First-principles data

| Formula | Space group | Case | Method | Result |
|---|---|---|---|---|
| ordered Ga₀.₅Al₀.₅Sb | P4̄m2 | substitutional Ba impurity at the Ga site, ordered phase of the alloy | r2SCAN+rVV10 | Bader charge of the Ba atom (defect charge 0) 1.27 e; Bader charge of the Ba atom (defect charge -1) 1.26 e |
| ordered In₀.₂₅Al₀.₇₅P | P4̄3m | substitutional Ba impurity at the In site, ordered phase of the alloy | r²SCAN | Bader charge of the Ba atom (defect charge +1) 1.34 e; Bader charge of the Ba atom (defect charge 0) 1.30 e; Bader charge of the Ba atom (defect charge -1) 1.29 e |